Calculated properties

ωB97M-V with measured sublimation enthalpies predicts that the reaction NiCl2(g) + H2O(g) → Ni(s) + 1/2 O2(g) + 2 HCl(g) (remark: this method missed its lab check) has a heat of reaction at 298 K (ΔH) of 1.23 eV. ωB97M(2) with measured sublimation enthalpies and rev-vdW-DF2's formation energy of the solid gives the reaction Ni(EtCp)2(g) + 4 AlH3(N(CH3)3)(g) → NiAl3(s) + Al(EtCp)(g) + EtCpH(g) + 4 N(CH3)3(g) + 11/2 H2(g) (EtCpH: 1-ethylcyclopentadiene) (remark: the same calculation in ωB97M-V missed its lab check) a heat of reaction at 298 K (ΔH) of -0.17 eV. ωB97M-V with measured sublimation enthalpies and rev-vdW-DF2's formation energy of the solid gives the reaction 2 Ni(EtCp)2(g) + 54 Al(CH3)2Cl(g) → Ni2Al3(s) + 24 AlH(CH3)2(g) + 27 Al(CH3)Cl2(g) + 18 C2H2(g) + 25 CH3(g) (remark: this method missed its lab check) a heat of reaction at 298 K (ΔH) of 97.67 eV. ωB97M-V with measured sublimation enthalpies predicts that the reaction W(CH3)6(g) + 12 O3(g) → W(s) + 6 CO2(g) + 9 H2(g) + 12 O2(g) (remark: this method missed its lab check) has a heat of reaction at 298 K (ΔH) of -49.20 eV. ωB97M-V with measured sublimation enthalpies gives the reaction PtF6(g) + 3 SiH4(g) → Pt(s) + 3 SiF2(g) + 6 H2(g) (remark: this method missed its lab check) a heat of reaction at 298 K (ΔH) of -14.87 eV. ωB97M-V with measured sublimation enthalpies predicts that the reaction Ru(cymene)(chd)(g) + 5 CH3CH(CH3)OH(g) → Ru(s) + 5 CH3C(CH3)O(g) + 8 C2H4(g) (chd: 1,3-cyclohexadiene, cymene: p-cymene) (remark: this method missed its lab check) has a heat of reaction at 298 K (ΔH) of 5.56 eV. CCSD(T) with measured sublimation enthalpies predicts that the reaction MoCp(CO)2(NO)(g) + 11/16 CH3CH2OH(g) → Mo(s) + 7/8 CpH(g) + 1/8 CH2CHCCH(g) + 11/16 CH3CHO(g) + 3/2 CO2(g) + 5/8 HCN(g) + 3/16 N2(g) has a heat of reaction at 298 K (ΔH) of -0.91 eV. CCSD(T) with measured sublimation enthalpies and rev-vdW-DF2's formation energy of the solid gives the reaction 5 MoH2Cp2(g) + 3 SiH3N(CH3)2(g) → Mo5Si3(s) + 10 CpH(g) + 3 CH3NCH2(g) + 6 H2(g) a heat of reaction at 298 K (ΔH) of -0.08 eV. ωB97M(2) with measured sublimation enthalpies and rev-vdW-DF2's formation energy of the solid gives the reaction ScCl3(g) + 7 SiHCl3(g) → ScSi(s) + 6 SiCl4(g) + 7/2 H2(g) (remark: the same calculation in ωB97M-V missed its lab check) a heat of reaction at 298 K (ΔH) of 0.10 eV. CCSD(T) with measured sublimation enthalpies and rev-vdW-DF2's formation energy of the solid predicts that the reaction ScCp2Cl(g) + 19/4 [AlH(CH3)2]2(g) → Al3Sc(s) + 2 AlCp(g) + 7/2 Al(CH3)3(g) + AlCl(g) + 1/2 H2(g) + 17/2 CH4(g) has a heat of reaction at 298 K (ΔH) of 2.67 eV. CCSD(T) with measured sublimation enthalpies and rev-vdW-DF2's formation energy of the solid predicts that the reaction MoO2Cl2(g) + 9 SiH2I2(g) → MoSi2(s) + 2 SiI3OH(g) + 4 SiHI3(g) + SiCl2(g) + 6 H2(g) has a heat of reaction at 298 K (ΔH) of -4.47 eV. ωB97M(2) with measured sublimation enthalpies and rev-vdW-DF2's formation energy of the solid gives the reaction TiI4(g) + 4 SiH2Cl2(g) → TiSi2(s) + 2 SiI2(g) + 8 HCl(g) (remark: the same calculation in ωB97M-V missed its lab check) a heat of reaction at 298 K (ΔH) of 8.66 eV.